r2SCAN+rVV10 gives K3ReO4 (I-42m) a bulk modulus of 40 GPa.
Measurements on Gd2O3 (C2/m) find a density of 8.298 g/cm³ (monoclinic). r2SCAN+rVV10 gives monoclinic Gd2O3 (C2/m) a density of 8.42 g/cm³, an energy above competing phases of 7 meV/atom and a cohesive energy of 7.19 eV/atom.
In experiments on RbMnF4 (P21/c), the Curie-Weiss temperature is -14 K (powder, magnetic susceptibility). r2SCAN+U fit to orders predicts that RbMnF4 (Pbam) (transition: Curie) has a Curie-Weiss temperature by the fit to orders of 129 K, a magnon bandwidth by the fit to orders of 33 meV and a spin-wave stiffness by the fit to orders of 14 meV Å².
HSE06 gives CaCN2 (R-3m) a calculated band gap of 4.82 eV.
r2SCAN gives Na(O2)2 (C2/m) a formation energy of -0.54 eV/atom.
diffusion Monte Carlo on cohesion (with LDA's fixed nodes, against r2SCAN+rVV10) predicts that Y4C3 (I-43d) has a correction by diffusion Monte Carlo to the cohesive energy of 0.02 eV per atom.
r2SCAN predicts that OsN2 (Pnnm) has a density of 13.34 g/cm³, an energy above competing phases of 460 meV/atom, a cohesive energy of 5.45 eV/atom and a states at Fermi level of 0.20 per eV per atom.
r2SCAN predicts that BaFeON (Cmce) has a volume of 16.2 Å³/atom.
r2SCAN predicts that LuZrPt2Pb (P42/mnm) (no spin) has a volume of 20.5 Å³/atom.
r2SCAN gives Sc2FeAlSi (C2/m) a volume of 17.6 Å³/atom.
r2SCAN+rVV10 gives BaSrAuN (Cmcm) a shear modulus of 21 GPa and a Young's modulus of 56 GPa.
r2SCAN+U gives Ra2CrTaO6 (Fm-3m) a magnetisation of 0.00 T.